DFT results

## tetragonal Zr2Ba3O6 (space group No. 139)
r²SCAN results
remark: metallic, and in good metals electrons carry most of the heat
K/μ: 1.64
speed of longitudinal sound waves: 5.51 km/s
transverse sound velocity: 3.20 km/s
mean acoustic wave velocity: 3.55 km/s
Debye temperature: 407 K
minimum lattice thermal conductivity κ_min: 0.98 W/m-K

## CaTi2WO8 (space group C2/m)
r²SCAN results
size of the Ti NMR quadrupolar coupling C_Q: 38.9 MHz
highest-frequency Ti NQR line: 8.29 MHz
V_zz(W): -7.56 ×10²¹ V/m²
asymmetry parameter η of the W EFG tensor: 0.89